thiophosphoryl fluoride (Pmn2<sub>1</sub>, no. 31) | HSE06+D3 | calculated band gap: 6.04 eV
AgAsN<sub>2</sub> (I-42d, no. 122) | optB88-vdW (remark: doubtful: the gap is so narrow that the bands may be crossed or inverted) | calculated band gap: 0.11 eV
KSbTe<sub>2</sub> (R3m, no. 160) | r2SCAN+D4 | calculated band gap: 0.86 eV
Cs<sub>3</sub>TaO<sub>2</sub>S<sub>2</sub> (Imm2, no. 44) | PBE0-1/3 | calculated band gap: 5.32 eV
InAl2PAs2 (I-4m2), -1% uniaxial strain along [110] | M05 | calculated band gap: 2.88 eV
Ta-W compound TaW<sub>2</sub> (Cmcm, no. 63) | SG4 | calculated band gap: 0.00 eV
AgBiF<sub>4</sub> (silver bismuth fluoride) (I4<sub>1</sub>/amd, no. 141), (001)-plane biaxial strain: +1.6% | PBEsol+D3 | calculated band gap: 2.76 eV
Hf<sub>2</sub>Ti<sub>2</sub>C<sub>3</sub> (hafnium titanium carbide) (I4/mmm, no. 139) | HSE06 hybrid DFT | calculated band gap: 0.00 eV
SrLaLiSSe<sub>2</sub> (Cmcm, no. 63) | HSE06 hybrid DFT | calculated band gap: 2.62 eV
Ru-Cu compound RuCu<sub>2</sub> (P-3m1, no. 164) | HSE06 hybrid DFT | calculated band gap: 0.00 eV
Si<sub>4</sub>GeSn<sub>3</sub> (P2, no. 3), -1.2% uniaxial strain parallel to [001] | SOGGA | calculated band gap: 0.00 eV
SnGe<sub>3</sub>Si<sub>6</sub> (I-4m2, no. 119), -1% uniaxial strain parallel to [110] | HSE06 hybrid DFT | calculated band gap: 0.82 eV
Sc-Ti-Mo compound ScTiMo<sub>4</sub> (F-43m, no. 216) | DFT (PBEsol) | calculated band gap: 0.00 eV
Zr-Rh-Cu-Sn compound ZrRhCuSn (F-43m, no. 216) | HSE06 hybrid DFT (remark: doubtful) | calculated band gap: 0.24 eV
Pt3Al (Pm-3m), -2.25% uniaxial strain along [111] | r2SCAN+SOC | calculated band gap: 0.00 eV
RbGaIn<sub>2</sub>Cl<sub>6</sub> (rubidium gallium indium chloride) (R3, no. 146), using the RbScIn<sub>2</sub>Cl<sub>6</sub> cell parameters | mBEEF | calculated band gap: 3.17 eV
TaB (Cmcm) | HSE03 | calculated band gap: 0.00 eV; vs experimental value: band gap = 0 eV (a metal, no gap)
CaGeF<sub>6</sub> (Fm-3m, no. 225) | DD-r2SCANH | calculated band gap: 13.50 eV
CsRbMg<sub>3</sub>SiAs<sub>4</sub> (P2, no. 3), +4.5% shear deformation between [010] and [100] | HSE06 hybrid DFT | calculated band gap: 1.74 eV
GeSi<sub>3</sub> (I-42d, no. 122), -1.5% uniaxial strain parallel to [100] | LC-ωPBE | calculated band gap: 4.96 eV
AgVO3 (R-3c) | DFT (PBEsol) | calculated band gap: 0.00 eV
VNb3C2N2 (P4/mmm) | DFT (PBEsol) | calculated band gap: 0.00 eV
Sc<sub>2</sub>Ge (scandium germanide) (P-3m1, no. 164) | revTPSS | calculated band gap: 0.00 eV
Cd<sub>3</sub>ZnS<sub>4</sub> (cadmium zinc sulfide) (R3m, no. 160) | DFT (PBEsol) | calculated band gap: 1.10 eV
AlPbO<sub>3</sub> (aluminum lead oxide) (P-31m, no. 162) | vdW-DF-cx | calculated band gap: 0.21 eV
Cu-Al compound Cu<sub>3</sub>Al (I4/mmm, no. 139) | WC | calculated band gap: 0.00 eV
Ba2Ga3Si (P6/mmm) | HSE06 hybrid DFT | calculated band gap: 0.00 eV
Na<sub>2</sub>YSbTe<sub>4</sub> (P2/m, no. 10), using the Na<sub>2</sub>LaSbTe<sub>4</sub> cell parameters | DD-r2SCANH | calculated band gap: 1.52 eV
Ba-Pt-Al compound BaPt<sub>2</sub>Al<sub>2</sub> (I4/mmm, no. 139), using the BaPt<sub>2</sub>Zn<sub>2</sub> cell parameters | HSE06 hybrid DFT | calculated band gap: 0.00 eV
Ta-Nb compound Ta<sub>2</sub>Nb (I4/mmm, no. 139) | HSE03+SOC | calculated band gap: 0.00 eV
Sc-Ir-Ag compound Sc<sub>2</sub>IrAg (Fm-3m, no. 225) | HISS | calculated band gap: 0.00 eV
Nb<sub>3</sub>B<sub>4</sub> (niobium boride) (Immm, no. 71) | r2SCAN meta-GGA | calculated band gap: 0.00 eV; vs experimental value: band gap = 0 eV (metallic, no gap)